Simulation summary

| formula | symmetry | case | functional | remark | result | measured |
|---|---|---|---|---|---|---|
| Sr16Ge3As2Te7 | P1 | - | HSE06 | - | calculated smallest direct gap 1.38 eV; calculated band-gap energy (incl. SOC) 1.34 eV | - |
| Sc5Os4Ga | Cmmm | - | r²SCAN | - | crystallographic density Dx 10.43 g/cm^3; formation energy with respect to competing phases 34 meV atom⁻¹; cohesion energy 6.03 eV atom⁻¹; total density of states (TDOS) at EF 0.46 per eV per atom | - |
| Nowotny–Juza LiZnAs | - | - | r2SCAN+rVV10 | - | total magnetic moment per atom 0.00 μB/atom | - |
| Sr3O2(OH)2 | R-3m | - | r2SCAN+rVV10 | - | total magnetic moment per atom 0.00 μB/atom | - |
| HgBeSe2 | I-42d | - | r²SCAN | - | bulk elastic modulus 63 GPa | - |
| Ca2GaSi3 | Imm2 | (110)-oriented surface | r²SCAN | - | surface formation energy 0.81 J/m² | - |
| InNb6Te3Se5 | P-6 | - | r²SCAN | - | mean atomic volume 21.9 A^3/atom | - |
| Y3Zr2Sn2Sb | Cmcm | (110) surface | r²SCAN | - | surface formation energy 1.17 J/m² | - |
| Mg4Cu3Si2 | P312 | - | r²SCAN | - | crystallographic density Dx 4.07 g/cm^3; formation energy with respect to competing phases 151 meV atom⁻¹; cohesion energy 3.18 eV atom⁻¹; total density of states (TDOS) at EF 0.30 per eV per atom | - |
| NaTiSe4 | P21/c | - | HSE06 | - | calculated band gap 1.72 eV | - |
| KAlTaO3F3 | Ima2 | - | r²SCAN | - | ΔHf -3.36 eV atom⁻¹ | - |
| GdBi11O12(CO3)(SO3)5 | P1 | - | r²SCAN | - | mean atomic volume 14.1 A^3/atom | - |
| Ta2CAs2 | P-3m1 | - | r²SCAN | - | ΔHf -0.41 eV atom⁻¹ | - |
| Ti4SiBi2 | I4/mcm | - | r²SCAN | - | crystallographic density Dx 7.75 g/cm^3; formation energy with respect to competing phases -46 meV atom⁻¹; cohesion energy 4.50 eV atom⁻¹; total density of states (TDOS) at EF 0.94 per eV per atom | - |
| NdCrB4 | Pbam | - | r²SCAN | 4f moments left out | total magnetic moment per atom 0.00 μB/atom | - |
| LiBaAgTe2 | I-4m2 | - | r2SCANh | - | mean atomic volume 29.2 A^3/atom | - |
| SnS | P2_13 | - | r2SCAN+rVV10 | - | crystallographic density Dx 4.71 g/cm^3; formation energy with respect to competing phases 52 meV atom⁻¹; cohesion energy 3.74 eV atom⁻¹ | SnS (Pnma): cohesive energy 682 kJ/mol (heats of formation); SnS (herzenbergite, Pnma): density 5.22 g/cm³ |
| Ba2VS4 | Pnma | - | r²SCAN | the magnetic order is undecided | total magnetic moment per atom 0.14 μB/atom | - |
| LiSi6N4 | P1 | - | r²SCAN | - | ΔHf -0.85 eV atom⁻¹ | - |
| CsPb26HSe26 | Fm-3m | - | r²SCAN | - | crystallographic density Dx 7.86 g/cm^3; formation energy with respect to competing phases 29 meV atom⁻¹; cohesion energy 3.28 eV atom⁻¹ | - |
| MgAl2Te4 | I-4 | - | r2SCAN+rVV10 | - | mean atomic volume 32.3 A^3/atom | - |
| CaY3MgInSe8 | Pmn2_1 | - | the study of doping limits (r2SCAN+rVV10, against HSE06's band edges) | - | Fermi-level limit for hole doping, measured upward from the top of the valence band 1.19 eV; n-type doping limit below the CBM 1.01 eV; lower of the n-type and p-type doping limits 1.01 eV | - |
| Os4GeSi3 | R-3m | (11-20) surface | r²SCAN | - | surface formation energy 1.73 J/m² | - |
| orthorhombic perovskite BaCeO3 | Pnma | - | r²SCAN | - | weighted surface energy of the Wulff shape 0.87 J/m²; dominant facet family's share of the equilibrium crystal shape (ECS) area 43 %; ECS flatness 1.02; elongation ratio of the Wulff shape 1.01; sphericity Ψ of the equilibrium particle shape 0.93; formation energy of a 5 nm nanoparticle -3.308 eV atom⁻¹ | - |